DFT results

DFT (r2SCAN) gives F at the Σ11 (113)[1-10] symmetric tilt grain boundary in bcc Mo (solute at its minimum-energy site, area per solute 0.99 nm²) a shortest F-Mo distance from the solute of 2.15 Å, a Bader charge of the F solute of -0.82 e and a Voronoi volume of the F solute of 13.9 Å³.